Computed values

r2SCAN+rVV10 predicts that P6₃mc BeO(101̄0) deposited on Pnma GdAlO₃(110) has a separation work of 1.92 J/m2, a shortest nearest-neighbour distance across the interface of 1.63 angstrom and an interface dipole of 1.66 eV.
r2SCAN+rVV10 predicts that Fm-3m ScS(100) on Pnma NiGe(011), fit 2 has a separation work of 1.50 J/m2, a shortest nearest-neighbour distance across the interface of 2.65 angstrom and a Φ(film) − Φ(substrate) of -1.97 eV.
r2SCAN gives γ-titanium aluminide (P4/mmm) (remark: the magnetic order is undecided) a net spin moment of 0.0 Bohr magnetons per atom.
r2SCAN+rVV10 with HSE06 band edges predicts that the I4₁md NbP(001)/P4₂/mnm ZnF₂(100) contact (remark: this method failed a lab check: a barrier's change between two metals on one substrate) has an electron Schottky barrier of 1.91 eV and a hole Schottky barrier of 4.25 eV.
r2SCAN+rVV10 gives F-43m ZnSe(100) on I-4 ZnAl2Se4(100) a separation work of 1.68 J/m2, a shortest nearest-neighbour distance across the interface of 2.34 angstrom and an interface dipole of 0.391 eV.
r2SCAN+rVV10 with HSE06 band edges gives Fm3̄m SrO(100) on a P2₁2₁2₁ BaGeO₃(001) substrate a valence band offset (film relative to the substrate) of 2.08 eV and a conduction band offset (film relative to the substrate) of 1.35 eV.
r2SCAN+rVV10 predicts that R-3m Sb2Te3(0001) on P-3m1 Ge2As2Te5(0001) has a separation work of 0.351 J/m2, a shortest nearest-neighbour distance across the interface of 3.88 angstrom and an interface dipole of -0.0898 eV.
r2SCAN+rVV10 with HSE06 band edges gives Pm-3n Nb3Ge(100) on P63/mmc BN(0001), fit 2 (remark: this method failed a lab check: a barrier's change between two metals on one substrate) an electron Schottky barrier of 1.56 eV and a hole Schottky barrier of 3.96 eV.
r2SCAN+rVV10 gives C2/m NbSb₂(201̄) deposited on F4̄3m ZnS(110) a shortest nearest-neighbour distance across the interface of 2.63 angstrom and an interface dipole of -0.309 eV.
HSE06 + spin-orbit coupling predicts that the junction between Si₁₋ₓGeₓ (x = 0.875) and Si, pseudomorphic on Si₀.₂₅Ge₀.₇₅(001) has a conduction band offset (second layer relative to the first layer) of -0.754 eV, a valence band offset (first layer relative to the second layer) of 0.526 eV, a calculated energy gap of the first layer of 0.856 eV and a calculated energy gap of the second layer of 0.627 eV.
r2SCAN+rVV10 predicts that Pnma Nb₂C(100) deposited on P3̄1m Li₂ZrF₆(101̄0) (remark: this method failed a lab check: work of separation) has a separation work of 1.11 J/m2.
r2SCAN+rVV10 with HSE06 band edges gives Fm3̄m NaCl(100) on a P2₁2₁2₁ BaSiO₃(001) substrate a valence band offset (film relative to the substrate) of -0.698 eV and a conduction band offset (film relative to the substrate) of -0.472 eV.
r2SCAN+rVV10 gives Fm3̄m LiCl(100) deposited on P2/c ScTaO₄(110) a separation work of 0.380 J/m2, a shortest nearest-neighbour distance across the interface of 1.98 angstrom and an interface dipole of 0.203 eV.
HSE06 + spin-orbit coupling predicts that the junction between InₓAl₁₋ₓAs (x = 0.5) and GaAs₁₋ₓSbₓ (x = 0.625), pseudomorphic on InP(001) has a conduction band offset (second layer relative to the first layer) of 0.0223 eV, a valence band offset (first layer relative to the second layer) of -0.804 eV, a calculated energy gap of the first layer of 1.43 eV and a calculated energy gap of the second layer of 0.648 eV.
r2SCAN+rVV10 with HSE06 band edges gives Ia3̄ Mg₃P₂(110) on a F4̄3m SiC(110) substrate a valence band offset (film relative to the substrate) of 0.0766 eV and a conduction band offset (film relative to the substrate) of 0.0840 eV.
r2SCAN+rVV10 predicts that R32 Ni₃S₂(011̄2) deposited on Fm3̄m CdO(100) has a shortest nearest-neighbour distance across the interface of 1.88 angstrom and an interface dipole of 0.847 eV.